Computed values

Crystal & Case & Theory & Remark & ¹⁷O C_Q [MHz] & EFG tensor asymmetry \\
\hline
amorphous InGaZnO$_{4}$ & O atom (bonded to 3 In and 1 Ga; 2.86 Å from the defect) at interstitial H (charge +1; as a hydroxyl; nearest metals In at 2.6 Å, In at 2.6 Å, In at 2.8 Å, Ga at 3.3 Å and In at 3.3 Å) & r2SCAN meta-GGA & such values missed their lab check; a learned potential made the glass & 4.78 & 0.48 \\